{"formula": "NaAgSn₂Te₃", "sg": "R3m, rhombohedral", "xc": "r2SCAN+rVV10", "ΔEf [eV atom⁻¹]": -0.36}
{"formula": "HgBN", "sg": "Pma2, orthorhombic", "xc": "r2SCAN+rVV10", "ΔEf [eV atom⁻¹]": -0.88}
{"formula": "YThH₆", "sg": "Pm3̄, cubic", "xc": "r²SCAN", "ΔEf [eV atom⁻¹]": -0.60}
{"formula": "LiTcRu₂Rh₂", "sg": "P6̄m2, hexagonal", "xc": "r²SCAN", "ΔEf [eV atom⁻¹]": -0.06}
{"formula": "Mg₃ZnTe₄", "sg": "I4̄2m, tetragonal", "xc": "r²SCAN", "ΔEf [eV atom⁻¹]": -0.93}
{"formula": "Tl₂SeO₃", "sg": "Cc, monoclinic", "xc": "optB86b-vdW", "ΔEf [eV atom⁻¹]": -0.88}
{"formula": "LuAgPb", "sg": "P6₃mc, hexagonal", "xc": "r²SCAN", "ΔEf [eV atom⁻¹]": -0.38}
{"formula": "PbLaLuS4", "sg": "Pnma", "xc": "r²SCAN", "ΔEf [eV atom⁻¹]": -1.91}
{"formula": "NbReO₆", "sg": "P1, triclinic", "xc": "r2SCAN+rVV10", "ΔEf [eV atom⁻¹]": -2.20}
{"formula": "Ta2O5", "sg": "I4/mmm", "xc": "r²SCAN", "ΔEf [eV atom⁻¹]": -3.05, "experiment": "Ta2O5 (phase not stated): formation enthalpy -2090 kJ/mol, or -3.09 eV/atom (298 K)"}
{"formula": "SrBiO2I", "sg": "Cmcm", "xc": "r²SCAN", "ΔEf [eV atom⁻¹]": -2.02}
{"formula": "Li2MgPt4Zn", "sg": "P-6m2", "xc": "r²SCAN", "ΔEf [eV atom⁻¹]": -0.54}
{"formula": "CoNiBe₃", "sg": "I4mm, tetragonal", "xc": "r²SCAN", "ΔEf [eV atom⁻¹]": -0.31}
{"formula": "CdZn₅", "sg": "P6̄m2, hexagonal", "xc": "GGA-PBEsol", "ΔEf [eV atom⁻¹]": 0.06}
{"formula": "ZrTaN₂", "sg": "P6₃/mmc, hexagonal", "xc": "r²SCAN", "ΔEf [eV atom⁻¹]": -1.50}
{"formula": "NaLi₂Cu₃N₂", "sg": "C2, monoclinic", "xc": "r²SCAN", "ΔEf [eV atom⁻¹]": -0.19}
{"formula": "(NO)(ClF₂)", "sg": "P2₁/m, monoclinic", "xc": "HSE06+D3", "ΔEf [eV atom⁻¹]": -0.41}
{"formula": "Tl2Se", "sg": "P31m", "xc": "r2SCAN+rVV10", "ΔEf [eV atom⁻¹]": -0.42, "experiment": "Tl2Se (tetragonal, P4/n): formation enthalpy -93.3 kJ/mol (298 K)"}
{"formula": "BaBeB₂O₅", "sg": "C2, monoclinic", "xc": "r2SCAN+rVV10", "ΔEf [eV atom⁻¹]": -2.94}
{"formula": "Bi₂Sn₂Se₅", "sg": "C2/m, monoclinic", "xc": "r2SCAN+rVV10", "ΔEf [eV atom⁻¹]": -0.42}
{"formula": "PtGeS", "sg": "R3m", "xc": "r²SCAN", "ΔEf [eV atom⁻¹]": -0.46}
{"formula": "Dy2AlSi2", "sg": "Immm", "xc": "r²SCAN", "ΔEf [eV atom⁻¹]": -0.78}
{"formula": "PbCO₃", "sg": "R3m, rhombohedral", "xc": "GGA-PBEsol", "ΔEf [eV atom⁻¹]": -1.42, "experiment": "PbCO3 (cerussite, Pnma): formation enthalpy -167.6 kcal/mol (298 K)"}
{"formula": "Ta₂BS₂", "sg": "P3̄m1, trigonal", "xc": "r2SCAN+rVV10", "ΔEf [eV atom⁻¹]": -1.06}
{"formula": "BeAl₃ThO₃(BO₃)₃", "sg": "R32, rhombohedral", "xc": "r²SCAN", "ΔEf [eV atom⁻¹]": -3.08}
{"formula": "SbF₃", "sg": "Ama2, orthorhombic", "xc": "r2SCAN+D3", "ΔEf [eV atom⁻¹]": -2.49, "experiment": "formation enthalpy -915.5 kJ/mol (orthorhombic, 298 K)"}
{"formula": "BaZn₂", "sg": "Imma, orthorhombic", "xc": "GGA-PBE", "ΔEf [eV atom⁻¹]": -0.20}
{"formula": "NiAs-type VP", "xc": "r²SCAN", "ΔEf [eV atom⁻¹]": -0.92, "experiment": "formation enthalpy -255.2 kJ/mol, or -1.322 eV/atom (298 K)"}
{"formula": "YInSiO₅", "sg": "C2/c, monoclinic", "xc": "r²SCAN", "ΔEf [eV atom⁻¹]": -2.98}
{"formula": "Ba₂HgP₂", "sg": "P4/mbm, tetragonal", "xc": "r²SCAN", "ΔEf [eV atom⁻¹]": -1.00}
{"formula": "Cs₂SbBr₆", "sg": "Fm3̄m, cubic", "xc": "r2SCAN+rVV10", "ΔEf [eV atom⁻¹]": -1.33, "experiment": "Cs2SbBr6 (I41/amd): formation enthalpy -268.3 kcal/mol (298 K)"}
{"formula": "RhHg₂", "sg": "P4/mmm, tetragonal", "xc": "GGA-PBE", "ΔEf [eV atom⁻¹]": -0.02, "experiment": "formation enthalpy -13.6 kcal/mol, or -0.197 eV/atom (vapour pressure)"}